Computed values

MACE-MPA-0 (machine-learned potential) gives KLaZr2O6 (space group P4/mmm) a V/N of 15 Å3/atom.

PBE gives tetragonal SrNi2Ge2 (space group I4/mmm) (at 6 GPa) a relative volume variation of -6.587 %.

PET-OMat-S (machine-learned potential) gives rhombohedral PtCu2Al (space group R-3m) a formation energy per atom of -0.2 eV per atom.

r²SCAN gives trigonal Pb6SeTe5 (space group P-3m1) (+1% uniaxial strain along [11-20]) an a of 4.583 Å, a lattice parameter c of 22.35 Å, a crystal density of 7.956 g cm⁻³, a mean nearest-neighbor separation of 3.224 Å, a minimum distance from Se to its nearest neighbors of 3.123 Å and a maximum first-shell bond length around selenium of 3.140 Å.